{"compound": "Al₀.₂₅Ga₀.₇₅N/Si₃N₄ heterostructure formed on the polar surfaces of Al₀.₂₅Ga₀.₇₅N", "system": "N vacancy (charge +3; 1.2 Å into the amorphous Si3N4 from the interface at the metal face (0001) of Al0.25Ga0.75N; nearest its centre are Si at 2.1 Å, Ga at 2.3 Å and N at 2.5 Å) in a stack", "method": "PBEsol on HSE06 geometries", "remark": "atoms' shifts narrowly missed their lab check; one small model of the interface", "defect-induced N 1s XPS binding energy shift in the initial-state approximation for the one atom of the higher-valued of 2 types located 2.9 Å from the center of the defect [eV]": 1.46, "initial-state N 1s BE with the defect minus that without it, for one atom 3.0 Å from the defect center [eV]": 1.22, "mean initial-state N 1s core-level shift (CLS) in binding energy due to the defect for 2 atoms at 3.1 Å from its centre [eV]": 1.28, "initial-state N 1s core-electron binding energy shift (ΔCEBE) induced by the defect on one atom lying 3.2 Å from its centre, the lower in value of 2 classes at that radius [eV]": 1.14, "defect-induced N 1s XPS binding energy shift in the initial-state approximation for the one atom of the higher-valued of 2 types located 3.2 Å from the center of the defect [eV]": 1.28, "initial-state Si 2p core-electron binding energy shift (ΔCEBE) induced by the defect on one atom lying 3.3 Å from its centre, the lower in value of 2 classes at that radius [eV]": 1.34}
{"compound": "Si3N4 on the polar faces of GaN", "system": "N vacancy (charge -1; 4.0 Å into the amorphous Si3N4 from the interface at the N face (000-1) of GaN; nearest its centre are Si at 1.3 Å, Si at 2.1 Å and N at 2.3 Å) in a stack", "method": "PBEsol on HSE06 geometries", "remark": "atoms' shifts narrowly missed their lab check; one small model of the interface; a bond of the stack has broken", "initial-state N 1s BE with the defect minus that without it, for one atom 3.1 Å from the defect center [eV]": -0.49, "initial-state Si 2p BE with the defect minus that without it, for one atom 3.2 Å from the defect center [eV]": -0.46, "initial-state Si 2p BE with the defect minus that without it, for one atom 3.3 Å from the defect center [eV]": -0.48, "initial-state Si 2p BE with the defect minus that without it, for one atom 3.4 Å from the defect center [eV]": -0.28}
{"compound": "nitrided SiO₂ film on the polar 4H-SiC surfaces", "system": "O vacancy with added H (charge +1; 0.8 Å into the amorphous SiO2 from the interface at the Si face (0001) of 4H-SiC; nearest its centre are H at 0.1 Å, Si at 1.7 Å and Si at 1.7 Å) in a stack", "method": "PBEsol on HSE06 geometries", "remark": "atoms' shifts narrowly missed their lab check; one small model of the interface; a lower structure may be missing", "initial-state N 1s BE with the defect minus that without it, for one atom 3.1 Å from the defect center [eV]": 0.60, "mean initial-state Si 2p core-level shift (CLS) in binding energy due to the defect for 2 atoms at 3.3 Å from its centre [eV]": 0.62, "initial-state O 1s BE with the defect minus that without it, for one atom 3.3 Å from the defect center [eV]": 0.45, "defect-induced Si 2p BE shift without final-state effects (mean of 2 atoms 3.5 Å from the defect center, lower signed value of the 2 site types there) [eV]": 0.48, "defect-induced Si 2p XPS binding energy shift in the initial-state approximation for the one atom of the higher-valued of 2 types located 3.5 Å from the center of the defect [eV]": 0.60, "mean initial-state Si 2p core-level shift (CLS) in binding energy due to the defect for 2 atoms at 3.6 Å from its centre [eV]": 0.45}
{"compound": "SiO2 on the polar faces of GaN", "system": "Ga dangling bond (backed by three N) with Si in place of the Ga (charge +1; spin moment 1 μB; 0.8 Å into the GaN from the interface at the Ga face (0001) of GaN; nearest its centre are Si at 0.0 Å, N at 1.8 Å and N at 1.8 Å) in a stack", "method": "PBEsol on HSE06 geometries", "remark": "atoms' shifts narrowly missed their lab check; one small model of the interface", "mean initial-state N 1s core-level shift (CLS) in binding energy due to the defect for 3 atoms at 1.8 Å from its centre [eV]": 0.98, "defect-induced Ga 2p BE shift without final-state effects (mean of 4 atoms 3.1 Å from the defect center, lower signed value of the 2 site types there) [eV]": 0.62, "defect-induced Ga 2p XPS binding energy shift in the initial-state approximation for the one atom of the higher-valued of 2 types located 3.1 Å from the center of the defect [eV]": 0.70, "defect-induced Ga 2p BE shift without final-state effects (mean of 2 atoms 3.2 Å from the defect center, lower signed value of the 2 site types there) [eV]": 0.61, "defect-induced Ga 2p XPS binding energy shift in the initial-state approximation for the one atom of the higher-valued of 2 types located 3.2 Å from the center of the defect [eV]": 0.66, "initial-state N 1s BE with the defect minus that without it, for one atom 3.2 Å from the defect center [eV]": 0.45}
{"compound": "Al₀.₂₅Ga₀.₇₅N/SiO₂ heterostructure formed on the polar surfaces of Al₀.₂₅Ga₀.₇₅N", "system": "N dangling bond (backed by two Al and one Ga) (charge 0; spin moment 1 μB; 1.0 Å into the Al0.25Ga0.75N from the interface at the N face (000-1) of Al0.25Ga0.75N; nearest its centre are N at 0.0 Å, Al at 1.9 Å and Al at 1.9 Å) in a stack", "method": "PBEsol on HSE06 geometries", "remark": "atoms' shifts narrowly missed their lab check; one small model of the interface", "initial-state N 1s BE with the defect minus that without it, for one atom 0.0 Å from the defect center [eV]": 0.48, "mean initial-state Al 2p core-level shift (CLS) in binding energy due to the defect for 2 atoms at 1.9 Å from its centre [eV]": -0.08, "initial-state Ga 2p BE with the defect minus that without it, for one atom 1.9 Å from the defect center [eV]": -0.03, "initial-state Ga 2p BE with the defect minus that without it, for one atom 2.8 Å from the defect center [eV]": -0.02, "initial-state O 1s BE with the defect minus that without it, for one atom 2.9 Å from the defect center [eV]": 0.11, "mean initial-state N 1s core-level shift (CLS) in binding energy due to the defect for 3 atoms at 2.9 Å from its centre [eV]": 0.02}